Computed values

Crystal  System  Functional  Remark  ΔE_form (ref. Al(s), CH4(g), H2O(g), H2(g)) [eV]
Al(C2H5)(acetylacetonato) adsorbate on Al/Ru-terminated RuAl(110)  acac: acetylacetonate  rev-vdW-DF2  this method missed its lab check  2.59